Q: What does r2SCAN+rVV10 give for La3Sb2Te (Immm, no. 71)?
A: The mean net atomic charge of La from Bader analysis is 1.57 e, the mean net atomic charge of Sb from Bader analysis is -1.67 e and the mean net atomic charge of Te from Bader analysis is -1.37 e.

Q: What does r2SCAN+U+rVV10 give for CsPb2CrBr8 (P-1, no. 2)?
A: The mean net atomic charge of Cs from Bader analysis is 0.87 e, the mean net atomic charge of Pb from Bader analysis is 1.21 e, the mean net atomic charge of Cr from Bader analysis is 1.49 e and the mean net atomic charge of Br from Bader analysis is -0.60 e.

Q: What does r2SCAN+U give for Ba2LaUO6 (I4/m, no. 87)?
A: The mean net atomic charge of Ba from Bader analysis is 1.58 e, the mean net atomic charge of La from Bader analysis is 2.11 e, the mean net atomic charge of U from Bader analysis is 2.77 e and the mean net atomic charge of O from Bader analysis is -1.34 e.

Task: estimate the r2SCAN meta-GGA result for Ba2Ag5Au12 (R-3m, no. 166).
Answer: mean net atomic charge of Ba from Bader analysis 1.40 e, mean net atomic charge of Ag from Bader analysis 0.15 e and mean net atomic charge of Au from Bader analysis -0.30 e

Q: What does r2SCAN meta-GGA give for Pd3Cu2Sn (Cmmm, no. 65)?
A: The mean net atomic charge of Pd from Bader analysis is -0.40 e, the mean net atomic charge of Cu from Bader analysis is 0.21 e and the mean net atomic charge of Sn from Bader analysis is 0.79 e.

Task: estimate the r2SCAN meta-GGA result for Ti2Co3Ge2 (R3m, no. 160).
Answer: mean net atomic charge of Ti from Bader analysis 1.40 e, mean net atomic charge of Co from Bader analysis -0.64 e and mean net atomic charge of Ge from Bader analysis -0.44 e

Task: estimate the r2SCAN meta-GGA result for BaNi6As2 (P4/mmm, no. 123).
Answer: mean net atomic charge of Ba from Bader analysis 1.32 e, mean net atomic charge of Ni from Bader analysis 0.01 e and mean net atomic charge of As from Bader analysis -0.70 e

Q: What does r2SCAN meta-GGA give for LaMnCoGe2 (I-4m2, no. 119)?
A: The mean net atomic charge of La from Bader analysis is 1.49 e, the mean net atomic charge of Mn from Bader analysis is 0.48 e, the mean net atomic charge of Co from Bader analysis is -0.16 e and the mean net atomic charge of Ge from Bader analysis is -0.91 e.

Task: estimate the r2SCAN meta-GGA result for ScFeIn2 (Cmcm, no. 63).
Answer: mean net atomic charge of Sc from Bader analysis 1.48 e, mean net atomic charge of Fe from Bader analysis -0.55 e and mean net atomic charge of In from Bader analysis -0.47 e

Q: What does r2SCAN meta-GGA give for Ba5(BO3)3Br (C2221, no. 20)?
A: The mean net atomic charge of Ba from Bader analysis is 1.60 e, the mean net atomic charge of B from Bader analysis is 2.38 e, the mean net atomic charge of O from Bader analysis is -1.60 e and the mean net atomic charge of Br from Bader analysis is -0.77 e.

Q: What does r2SCAN meta-GGA give for MgPd7Pt4 (P-1, no. 2)?
A: The mean net atomic charge of Mg from Bader analysis is 1.63 e, the mean net atomic charge of Pd from Bader analysis is -0.10 e and the mean net atomic charge of Pt from Bader analysis is -0.23 e.

Q: What does r2SCAN meta-GGA give for YMo3B7 (Pnma)?
A: The mean net atomic charge of Y from Bader analysis is 1.66 e, the mean net atomic charge of Mo from Bader analysis is 0.86 e and the mean net atomic charge of B from Bader analysis is -0.60 e.

Q: What does r2SCAN meta-GGA give for La2Rh3IrGe4 (P-4m2, no. 115)?
A: The mean net atomic charge of La from Bader analysis is 1.58 e, the mean net atomic charge of Rh from Bader analysis is -0.61 e, the mean net atomic charge of Ir from Bader analysis is -0.97 e and the mean net atomic charge of Ge from Bader analysis is -0.09 e.

Q: What does r2SCAN meta-GGA give for YMgZn (P63/mmc)?
A: The mean net atomic charge of Y from Bader analysis is 1.41 e, the mean net atomic charge of Mg from Bader analysis is 1.03 e and the mean net atomic charge of Zn from Bader analysis is -2.44 e.

Task: estimate the r2SCAN meta-GGA result for V4CrCo (P4/mmm, no. 123).
Answer: mean net atomic charge of V from Bader analysis 0.37 e, mean net atomic charge of Cr from Bader analysis -0.46 e and mean net atomic charge of Co from Bader analysis -1.03 e

Q: What does r2SCAN+rVV10 give for NiAs-type ScTe?
A: The mean net atomic charge of Sc from Bader analysis is 1.47 e and the mean net atomic charge of Te from Bader analysis is -1.47 e.

Q: What does r2SCAN meta-GGA give for NiPd2Cu (Fm-3m)?
A: The mean net atomic charge of Ni from Bader analysis is 0.33 e, the mean net atomic charge of Pd from Bader analysis is -0.28 e and the mean net atomic charge of Cu from Bader analysis is 0.24 e.

Q: What does r2SCAN meta-GGA give for Mn3Pt12Sn (P4/mmm, no. 123)?
A: The mean net atomic charge of Mn from Bader analysis is 1.13 e, the mean net atomic charge of Pt from Bader analysis is -0.39 e and the mean net atomic charge of Sn from Bader analysis is 1.24 e.

Q: What does r2SCAN+rVV10 give for Na3LiTh2Te6 (C2/m, no. 12)?
A: The mean net atomic charge of Na from Bader analysis is 0.85 e, the mean net atomic charge of Li from Bader analysis is 0.91 e, the mean net atomic charge of Th from Bader analysis is 2.07 e and the mean net atomic charge of Te from Bader analysis is -1.27 e.

Task: estimate the r2SCAN meta-GGA result for Sc6Ru5Al (Immm, no. 71).
Answer: mean net atomic charge of Sc from Bader analysis 1.47 e, mean net atomic charge of Ru from Bader analysis -1.65 e and mean net atomic charge of Al from Bader analysis -0.58 e

Task: estimate the r2SCAN meta-GGA result for Ta2Nb5Mo4 (C2/m, no. 12).
Answer: mean net atomic charge of Ta from Bader analysis 0.39 e, mean net atomic charge of Nb from Bader analysis 0.35 e and mean net atomic charge of Mo from Bader analysis -0.63 e

Q: What does r2SCAN meta-GGA give for CaNiGa2 (Cmcm, no. 63)?
A: The mean net atomic charge of Ca from Bader analysis is 1.36 e, the mean net atomic charge of Ni from Bader analysis is -0.79 e and the mean net atomic charge of Ga from Bader analysis is -0.29 e.

Q: What does r2SCAN meta-GGA give for Ti2AlC (R3m, no. 160)?
A: The mean net atomic charge of Ti from Bader analysis is 1.42 e, the mean net atomic charge of Al from Bader analysis is -0.76 e and the mean net atomic charge of C from Bader analysis is -2.08 e.

Task: estimate the r2SCAN meta-GGA result for NiIr5 (Amm2, no. 38).
Answer: mean net atomic charge of Ni from Bader analysis 0.36 e and mean net atomic charge of Ir from Bader analysis -0.07 e